Computed values

GeSiO$_4$ [C2, no. 5] / DFT (PBE) / lattice parameter along the a axis: 9.007 Å / lattice constant b: 5.108 Å / lattice parameter c: 8.498 Å
Hf3TiO8 [I-42m] / MACE-MPA-0 (machine-learned potential) (remark: doubtful: the cell and its end members may not have kept one structure) / mixing energy relative to HfO$_2$ and TiO$_2$ in the P42/nmc structure: -34.50 meV per atom